Crystal  System  Theory  Remark  Result
gaseous triethylantimony (SbEt3)  Sb atom (bonded to 3 C), isolated molecule  RPBE ΔSCF on r²SCAN+rVV10 geometries  its lab check passed, but lacked some of these elements  shift in Sb 3d5/2 core ionisation energy relative to antimony attached to 3 H in SbH3 gas -1.61 eV
gaseous triethoxoantimony (Sb(OEt)3)  Sb atom (bonded to 3 O), isolated molecule  RPBE ΔSCF on r²SCAN+rVV10 geometries  its lab check passed, but lacked some of these elements  shift in Sb 3d5/2 core ionisation energy relative to antimony attached to 3 H in SbH3 gas 0.22 eV
gaseous trimethylantimony (SbMe3)  Sb atom (bonded to 3 C), isolated molecule  RPBE ΔSCF on r²SCAN+rVV10 geometries  its lab check passed, but lacked some of these elements  shift in Sb 3d5/2 core ionisation energy relative to antimony attached to 3 H in SbH3 gas -1.18 eV
gaseous tris(trimethylsilyl)antimony (Sb(SiMe3)3)  Sb atom (bonded to 3 Si), isolated molecule  r²SCAN ΔSCF on r²SCAN+rVV10 geometries  its lab check passed, but lacked some of these elements  shift in Sb 3d5/2 core ionisation energy relative to antimony attached to 3 H in SbH3 gas -2.58 eV; initial-state contribution to the Sb 3d5/2 core-level shift relative to Sb bonded to 3 H in gas-phase SbH3 -1.26 eV; electronic relaxation part of the antimony 3d5/2 XPS shift, referenced to Sb attached to 3 H in SbH3 vapour -1.32 eV
bare GaSb(110)  surface Sb atom (bonded to 3 Ga; level with the surface's top heavy atom; one of 6 alike)  HSE06 ΔSCF on r²SCAN+rVV10 geometries  the substrate's Sb line converged slowly; less sure, as electrons probably drifted into a level that the hole pulls down  Sb 3d5/2 binding energy shift relative to the substrate peak -0.29 eV